Calculated properties

formula; system; functional; remark; hafnium-177 hyperfine interaction tensor eigenvalue closest to zero [MHz]; ¹⁷⁷Hf HFC principal value Aii (second largest in magnitude) [MHz]; ¹⁷⁷Hf HFC principal value Aii (greatest in magnitude) [MHz]
baddeleyite-type HfO₂; barium-vacancy pair (BaHf–VO), charge +1, spin 1/2, on the O site with 3 Hf at a mean 2.08 Å, about C1 symmetry, nucleus: Hf with 7 O at 2.01 to 2.27 Å, 4.07 Å from the atom with the most spin; HSE06; "this charge is never the stable one; the isotropic part lacks core polarization"; 2.90; 3.08; 6.31